DFT results

* amorphous Ga2O3, O atom (of a hydroxyl; neighbours Ga at 1.88 Å (which has 4 O), Ga at 1.94 Å (5 O); H at 0.976 Å; 0.98 Å from the defect) at interstitial H (charge +1; as a hydroxyl; nearest metals Ga at 2.4 Å, Ga at 2.5 Å, Ga at 3.0 Å, Ga at 3.1 Å and Ga at 3.2 Å): r²SCAN ΔSCF (remark: a learned potential made the glass; without the cell's charged background, about 0.2 eV higher per unit of positive charge) core-level O 1s binding-energy shift (relative to its element's mean in the defect-free film) 1.97 eV
* HfO2/SiO2 bilayer on (001)-oriented Si0.5Ge0.5 epitaxially strained to the Si lattice, O atom (bonded to 2 Si at 1.61 Å with an angle of 146°; 2.5 Å into the amorphous SiO2 from the Si0.5Ge0.5/SiO2 interface at the channel's upper face) in a stack: r²SCAN ΔSCF on HSE06 geometries (remark: atoms' shifts narrowly missed their lab check; one small model of the interface; the alloy is an ordered stand-in) core-level O 1s binding-energy shift (relative to the mean line inside the amorphous SiO2 on the channel's upper face) -0.04 eV
* In-Ga-Zn oxide (amorphous, 1:3:2 metal atomic ratio), O atom (neighbours Ga at 1.85 Å (which has 4 O), Ga at 1.89 Å (4 O), Ga at 1.98 Å (5 O), In at 2.49 Å (6 O); 2.43 Å from the defect) at an O vacancy (charge +2; the missing O was bonded to 1 In, 2 Ga and 1 Zn; nearest metals In at 2.0 Å, Ga at 2.3 Å, Zn at 2.4 Å, Ga at 2.4 Å and In at 2.7 Å): LAK ΔSCF on r²SCAN geometries (remark: not checked against measurements; a learned potential made the glass; includes a lasting rearrangement of the glass; without the cell's charged background, about 0.2 eV higher per unit of positive charge) core-level O 1s binding-energy shift (relative to its element's mean in the defect-free film) 0.84 eV
* amorphous In-Ga mixed oxide with a molar In-to-Ga ratio of 1:5, O atom (of a hydroxyl; neighbours Ga at 1.95 Å (which has 4 O), Ga at 2.24 Å (5 O), In at 2.24 Å (6 O); H at 0.995 Å; 0.99 Å from the defect) at interstitial H (charge +1; as a hydroxyl; nearest metals Ga at 2.4 Å, Ga at 2.5 Å, Ga at 2.6 Å, In at 2.8 Å and Ga at 2.8 Å): LAK ΔSCF on r²SCAN geometries (remark: a learned potential made the glass; without the cell's charged background, about 0.2 eV higher per unit of positive charge) core-level O 1s binding-energy shift (relative to its element's mean in the defect-free film) 1.40 eV